First-principles data

Within r2SCAN meta-GGA, Hf-site Pd (Pd_{Hf}) in tetragonal hafnium(IV) oxide (space group P42/nmc, #137) (remark: this charge state isn't settled) is found to have a distance from the Pd atom to its nearest neighbour, O (charge +4) of 1.94 Å, a displacement of the Pd atom from the lattice site (charge +4) of 0.34 Å, a distance from the Pd atom to its nearest neighbour, O (charge +3) of 1.94 Å, a displacement of the Pd atom from the lattice site (charge +3) of 0.29 Å, a distance from the Pd atom to its nearest neighbour, O (charge -1) of 1.97 Å and a displacement of the Pd atom from the lattice site (charge -1) of 0.32 Å.